DFT results

crystal  symmetry  method  remark  highest zone-center phonon [cm-1]
AuHSe  P-1  rev-vdW-DF2  without LO-TO splitting  4207
tetragonal K2HgSiTe4  I-42m, tetragonal  PBEsol  without LO-TO splitting  332
Ti8Pb  I4/mmm  PET-MAD-S 1.6 (machine-learned potential)  without LO-TO splitting  243
hexagonal UHg2  P6/mmm, hexagonal  PET-OMat-S (machine-learned potential)  without LO-TO splitting  112
hexagonal TaWN2  P-6m2, hexagonal  PBEsol  without LO-TO splitting  562
orthorhombic MoMn3  Cmcm, orthorhombic  MACE-MPA-0 (machine-learned potential)  without LO-TO splitting  209
monoclinic Sr2P2O2Se3  C2/m, monoclinic  MACE-MPA-0 (machine-learned potential)  without LO-TO splitting  836
K2TeCl4I2  I4/mmm  PET-OMat-S (machine-learned potential)  without LO-TO splitting  260